Compound	Symmetry	System	Method	Remark	Lowest principal value of the saddle's elastic dipole less the ground state's orientation average (positive if it expands the crystal) [eV]	Middle principal value of the saddle's elastic dipole less the ground state's orientation average (positive if it expands the crystal) [eV]	Highest principal value of the saddle's elastic dipole less the ground state's orientation average (positive if it expands the crystal) [eV]
BN	F-43m	Mo migration by the interstitial mechanism, path: the lowest for long-range travel, charge +2	PBEsol	a rival form or path lies close; not checked against measurements	-23.8	-4.9	4.2
cubic Sc2O3	Ia-3	Mg migration by the vacancy mechanism, path: the lowest for long-range travel, on Sc's site, paired with a vacancy of Sc, charge -4	PBEsol	the pair may not be bound; a rival form or path lies close; not checked against measurements	-4.1	3.8	11.1